Computed values

compound  symmetry  case  functional  electron affinity χ [eV]
Ag2MgSiS4  I-4  (112) surface, ending in S over Ag2MgSi, from the bulk band edges  HSE06  4.58